HSE06 on r2SCAN geometries gives an O atom (bonded to 3 Ga; 3.35 Å from the defect) at an O vacancy (charge 0; the missing O was bonded to 3 Ga; nearest metals Ga at 1.5 Å, Ga at 1.7 Å, Ga at 2.4 Å, Ga at 3.1 Å and Ga at 3.4 Å) in amorphous gallium zinc oxide with an atomic Ga:Zn ratio of 5:1 (remark: such values missed their lab check; a learned potential made the glass) a NQCC C_Q for ¹⁷O of 5.98 MHz.
optB86b-vdW on r2SCAN geometries gives dissolved Cd in MoP (space group P-6m2) (rich limits set by the pure elements or spontaneous vacancies, ignoring other compounds) (remark: the same calculation in r2SCAN missed its lab check) a Mo-rich equilibrium activation enthalpy of diffusion via V_P, with its most stable site as the zero of energy of 3.52 eV and an equilibrium activation energy for diffusion by the P vacancy mechanism, relative to its most stable site (P-rich limit) of 6.41 eV.
ωB97M-V/SMD//B3LYP-D4 with no outer waters gives the [TeO₂(C₂H₄NO₂)(OH)₃]²⁻ dianion in the aqueous phase (octahedral, singlet, ligand bound by 1 amine N; ligand, in any protonation state: glycinate) a Wiberg bond index (WBI) for Te–N(amine) of 0.30, a smallest Te–O(oxo) WBI of 0.87, a maximum Te–O(oxo) Wiberg bond index (WBI) of 0.90, a smallest Wiberg bond order among the Te–OH bonds of 0.51 and a largest Wiberg index between tellurium and any coordinated OH⁻ of 0.57.
optB88-vdW//rev-vdW-DF2 gives the splitting of adsorbed Si₂Cl₆ into adsorbed SiCl₂SiCl₃ and one chlorine adatom on Si-terminated CoSi₂(111) with silicon predeposited at an areal density of 16.1 atoms/nm² (1.12 nm² cell) (remark: the same calculation in rev-vdW-DF2 missed its lab check on clean surfaces' barriers) an activation energy (Ea) relative to the adsorbed reactant state of 0.76 eV, an apparent activation energy relative to the gas-phase reactant of 0.13 eV and a coverage-induced shift of the transition-state energy from its clean-surface value, both relative to the gas phase of -0.15 eV.